H₂ adsorbed on Br-precovered Mo(321) with 7.2 Br atoms per nm², 1.11 nm² cell
functional: r2SCAN+rVV10//rev-vdW-DF2
remark: the same calculation in rev-vdW-DF2 missed its lab check on clean surfaces
adsorbate binding energy (negative = attractive): -0.34 eV

adsorbed CH₃ on Ir(211) with preadsorbed CO at 9.1 per nm², 1.09 nm² cell
functional: r2SCAN+rVV10//rev-vdW-DF2
remark: the same calculation in rev-vdW-DF2 missed its lab check on clean surfaces
adsorbate binding energy (negative = attractive): -1.82 eV
change in adsorbate binding energy from the clean surface (positive = weakened, negative = strengthened): 0.91 eV

CH₃/Ru(0001) precovered with tmm at a density of 2.9 nm⁻², 1.02 nm² cell, tmm: trimethylenemethane
functional: r2SCAN+rVV10//rev-vdW-DF2
remark: the same calculation in rev-vdW-DF2 missed its lab check on clean surfaces
adsorbate binding energy (negative = attractive): -1.82 eV
change in adsorbate binding energy from the clean surface (positive = weakened, negative = strengthened): 0.65 eV